Calculated properties

Compound & Space group & Case & Method & Remark & Result \\
\hline
β-Si₃N₄ & - & Mg_Si–Si_N, charge-state-specific ground-state geometry & HSE & not checked against measurements & formation energy relative to the unstrained crystal at -1.5% hydrostatic volume strain, charge +1, Fermi energy at the valence band edge 48 meV; formation energy relative to the unstrained crystal at +1.5% hydrostatic volume strain, charge +1, Fermi energy at the valence band edge -69 meV; strain-induced shift in formation energy under -2% in-plane biaxial strain on (001), q = +1, EF = E_VBM 276 meV; strain-induced shift in formation energy under +2% in-plane biaxial strain on (001), q = +1, EF = E_VBM -452 meV; change in defect formation energy at -1% strain under uniaxial stress along [100] for charge state +1, most favorable orientation, Fermi level at the VBM 0 meV; change in defect formation energy at +1% strain under uniaxial stress along [100] for charge state +1, most favorable orientation, Fermi level at the VBM -109 meV \\
bare Cu(111) & - & Cl atom (bonded to In, and to Cu of the surface; one of 3 alike) of intact adsorbed InCl3, coverage 1.14 per nm² & r2SCAN+rVV10 & at best metastable, as a reacted form is lower & Cl–In bond length 2.50 Å; Cl–Cu(surf) bond length 2.53 Å; height along the surface normal, measured from the adsorbate-free slab's topmost heavy atom 2.7 Å \\
amorphous InGaZnO4 (cooled at 3 K/ps) & - & nearest metal to an H on metal at an O vacancy holding one H (charge +1) & LAK on r2SCAN geometries & such values missed their lab check; a learned potential made the glass; some sites include a lasting rearrangement of the glass & absolute ⁶⁷Zn C_Q (mean of 9 sites where that metal is Zn) 22.7 MHz; lower end of the range of ⁶⁷Zn C_Q magnitudes across 9 sites occupied by zinc 9.7 MHz; ⁶⁷Zn C_Q magnitude (max of 9 Zn sites) 30.2 MHz; 1σ variation over 9 Zn sites in the unsigned ⁶⁷Zn NMR quadrupolar coupling C_Q 6.3 MHz; magnitude of the ⁷¹Ga quadrupole coupling constant C_Q, averaged over 10 sites where the metal is Ga 16.2 MHz; magnitude of the weakest ⁷¹Ga NMR quadrupolar coupling C_Q among 10 such Ga sites 10.0 MHz \\
CH-covered Al/Cu-terminated η2-CuAl(001) surface (axes b < c < a) & - & surface cell area 1.23 nm² & optB88-vdW//rev-vdW-DF2 & not checked against measurements; the surface itself rearranges; at best metastable in rev-vdW-DF2; lies above a mixture of thinner and denser layers in rev-vdW-DF2 & average formation energy per adsorbate with respect to CH₄ and H₂ gases, 10.6 adsorbates/nm² 1.85 eV \\
ZnO & - & Cu_Zn–V_O, charge 0, spin 1/2, about Cs symmetry, nucleus: O with 1 Cu at 1.95 Å and 3 Zn at 1.97 to 2.00 Å, 1.95 Å from the atom with the most spin, mean of 2 alike & r2SCAN on HSE06 geometries & this charge is never the stable one; in a test radical the isotropic part was over 25% off the all-electron value & isotropic ¹⁷O hyperfine constant A_iso -11.7 MHz; uniaxial hyperfine constant b of the oxygen-17 nucleus (A∥ = a + 2b) -9.32 MHz \\
clean InP(110) & - & N atom (bonded to P and 3 In of the surface) of reacted NF3 (split into N (on In and P), 2 × F (on P) and F (on In)), coverage 0.68 × 10¹⁴ cm⁻² & PBEsol ΔSCF on r2SCAN+rVV10 geometries & not checked against measurements; other products may be lower & XPS chemical shift of N 1s vs. N bonded to 3 F in NF₃(g) -11.92 eV \\
the first intermediate in the aqueous cleavage of the Si-N bond of SiF3-NHSi(OH)3 (a cluster model of silicon nitride) by acid hydrolysis with H3O⁺ & - & 3 further explicit waters, etchant at 1 mol/L, associative path; at this point: adduct & ωB97M-V/SMD//B3LYP-D4 & - & Si-N Wiberg bond order (bond to the leaving group) 0.78; IAO charge on the central Si atom 2.01 e; IAO charge on the leaving N -1.22 e; bond order (Wiberg) of the new Si–O linkage 0.36 \\
cubic Al₃Sc & Pm-3m & Nᵢ–V_Sc & r²SCAN & - & relaxation volume in a 216-site supercell -4.1 Å^3; d_min(defect–Al) 1.96 Å; distance from the N defect atom to the center of the vacant site 1.96 Å; Q_Bader(N), defect atom -2.70 e \\
adsorbed HCOOH on Rh(111) with preadsorbed F at 9.9 atoms/nm² & - & surface cell area 1.01 nm² & rev-vdW-DF2 & - & nearest surface Rh distance from adsorbate O 2.06 Å; longest intra-adsorbate O-C bond length 1.28 Å; C–H bond length in the adsorbate 1.10 Å; O–H bond length in the adsorbate 1.03 Å \\
α-cristobalite SiO2(101) with 4.9 single silanols per nm² & - & band of the O-H stretch of weakly hydrogen-bonded OH bonded to Si (the lower in wavenumber of 2 such; one mode per cell) at the reacting site before the step O-SiMe3* + HfCl4 → O-HfCl3* + SiMe3Cl (earlier: SiMe3(NMe2) binds at O-H and loses NMe2 as HNMe2), 1.6 nm² cell & r2SCAN+rVV10 & - & average length of the bonds undergoing the stretching vibration 0.968 Å; interatomic force constant along the bond axis, from the Cartesian Hessian 47.1 eV/Å²; HB length (H...O) 2.34 Å \\
amorphous Ga₂O₃ & - & Ga atom (bonded to 5 O; 3.32 Å from the defect) at an O vacancy with one H 2.5 Å away (charge -1; as H on metal; the missing O was bonded to 3 Ga; the metals nearest to the vacant site are Ga at 1.1 Å, Ga at 1.6 Å, Ga at 2.5 Å, Ga at 3.1 Å and Ga at 3.4 Å) & HSE06 on r2SCAN geometries & such values missed their lab check; a learned potential made the glass; metals trap two of the electrons & ⁷¹Ga NMR quadrupolar coupling parameter C_Q -15.4 MHz \\
the third intermediate in the aqueous cleavage of the Ge-O bond of Ge(OH)F2-OSiH3 (a cluster model of SiGe's oxide) by water & - & 3 further explicit waters, in pure water, associative path; at this point: adduct & B3LYP-D4/C-PCM & - & internuclear distance of the scissile Ge–O bond to the leaving group 1.879 Å \\
hexacoordinate site on the (100) face of ScF₃ & - & ligand transfer F* + Hacac → acac* + HF, which hands acac to a top Sc atom (originally bonded to 6 F), 1.62 nm² surface cell & RPBE//r2SCAN+rVV10 & r2SCAN+rVV10 missed its lab check on barriers; a higher saddle may lie on the way; a lower path may exist; a more strongly bound state lies off this path; the barrier may be largely the molecule's release from another site; the saddle covers only part of the step & highest overall barrier between any state and a later state, with the desorption step counted 1.18 eV \\
V_Si with 4 H atoms added, near the interface of Si₄O₅N₂ on Si(001) & - & in the silicon, 1.0 Å away from interface 1 & HISS & one site in one model; one charge is only metastable; the same calculation in HSE06 missed its lab check & trap energy ET − EV for the +2/0 transition, referenced to the Si valence band -0.08 eV \\
cubic Y₂O₃ & - & Zn_Y defect, 6-fold O-coordinated Y site, mean distance 2.28 Å, total magnetic moment 2 μB for q = +1 and 1 μB for q = 0 & r²SCAN & the same atoms are lower as another defect; the host also self-traps holes; from an extrapolated curve; such barriers missed their lab check, and real ones can be far lower & classical barrier to hole trapping by the defect in charge state 0, from configuration-coordinate curves 0.07 eV; Marcus hole-capture barrier, q = 0 0.07 eV \\
CH₃C(C)CH₂_ads → CH₃C(C)CH_ads + H_ads on silicon-terminated Mo₅Si₃(110) & - & - & harmonic transition-state theory on optB88-vdW//rev-vdW-DF2 & the same calculation in rev-vdW-DF2 missed its lab check on barriers & log10 of the forward rate constant in s⁻¹ at 200 °C 1.2; log10 of the forward rate constant in s⁻¹ at 300 °C 3.5; log10 of the forward rate constant in s⁻¹ at 400 °C 5.1; log10 of the reverse reaction rate per site in s⁻¹ at unit coverages and 300 °C 3.6 \\
clean ZrN(100) with adsorbed OH & - & non-dissociative adsorption, θ = 0.73 nm⁻² & rev-vdW-DF2 & the program warned about an electronic state & minimum O-Zr distance between adsorbate O and surface Zr 1.99 Å \\
clean RuAl(110) surface & - & ordered monolayer of the phosphonic acid C6H7O3P (R-PO(OH)2 → RPO3* + H2, R = phenyl) & optB88-vdW on rev-vdW-DF2 geometries & this kind of calculation missed its lab check; r2SCAN+rVV10's magnetism here may be an artefact; at one density or more, the molecules pull a cation off the surface, and may etch it & optimal packing density in terms of energy per molecule, comparing 3.19 and 3.99 3.19 molecules/nm² \\
monoclinic HfO₂ & - & Sn_Hf–Ti_Hf, charge +1, spin 1/2, about C1 symmetry, nucleus: O with 3 Hf at 2.15 to 2.24 Å and 1 Ti at 2.24 Å, 2.83 Å from the atom with the most spin & PBEsol on HSE06 geometries & - & isotropic ¹⁷O hyperfine constant A_iso -1.01 MHz; uniaxial hyperfine constant b of the oxygen-17 nucleus (A∥ = a + 2b) -2.84 MHz; ¹⁷O NQCC -1.51 MHz; ∫(ρ↑ − ρ↓) dV over the atom's Voronoi cell 0.016 electrons \\
c-In₂O₃ & - & Si_In–Zn_In, charge +1, spin 1/2, on the In site with 6 O at a mean 2.19 Å and the In site with 6 O at a mean 2.19 Å, about C1 symmetry, nucleus: Si with 4 O at 1.65 to 1.68 Å, part of the defect, 2.63 Å from the atom with the most spin & DD-PBE0 on HSE06 geometries & a lower, rearranged state exists; the isotropic part lacks core polarization & ²⁹Si isotropic hyperfine coupling constant 16.3 MHz; silicon-29 dipolar hyperfine coupling constant (A∥ − A_iso)/2 -0.54 MHz \\
orthorhombic TiSi & Pnma & Ru diffusion by exchange with a vacancy, on the Ti site, paired with a V_Ti, axes b < c < a & optB86b-vdW on r2SCAN geometries & not checked against measurements & vacancy–solute binding energy, positive for attraction 0.47 eV \\
diffusion of the interstitial O along the (211) twin boundary in C11b MoSi2 & - & - & r²SCAN & not checked against measurements & activation energy for migration along [1-20] 1.11 eV; activation energy for migration along [21-5] 1.11 eV; excess migration barrier over bulk for the easiest direction 0.25 eV; migration barrier in the easiest direction minus the bulk's, plus the segregation energy -1.90 eV \\
F dopant at the O site of amorphous In-Zn-O with cation ratio In:Zn = 1:5 & - & oxygen position formerly bound to four zinc atoms at 1.96, 1.99, 2.01 and 2.09 Å, Fermi level at the bottom of the conduction band, relative to half a molecule each of F₂ and O₂ & HISS & a learned potential made the glass; not checked against measurements; one site in one model; includes a lasting rearrangement of the glass & charged-state formation energy (q = +1) -1.39 eV \\
a Ga vacancy near the interface of HfO2 on GaN(0001) & - & 6.1 Å into the GaN from interface 1, the Ga face, (0001), of GaN against HfO2, at a site bonded to 4 N & TASK & one site in one model; a broken-symmetry spin state; the same calculation in HSE06 missed its lab check & U_eff = E(q+1) + E(q−1) − 2E(q) at q = 0 0.80 eV \\